Q: What does DFT (PBEsol) give for LaY₂O₄I [#123]?
A: The average volume per atom is 18.5 Å³ per atom.

Task: estimate the PBEsol+DMFT result for Co₅Pd [#164].
Answer: maximum dynamically screened moment of a d shell in the paramagnetic state 1.021 Bohr magnetons, maximum equal-time d-shell moment 1.696 Bohr magnetons and quasiparticle mass enhancement 2.409

Q: What does HSE06+D3(BJ) give for TiMo₂Se₆ [#156] (+5.4% shear strain between [1-100] and [11-20])?
A: The density of states N(E) averaged over approximately EF ± 0.2 eV is 0.048 states/eV per atom.

Task: estimate the r2SCAN meta-GGA result for BeZn₃TeS₃ [#44] (Cm order with 42% unlike pairs).
Answer: average volume per atom 20.3 Å³ per atom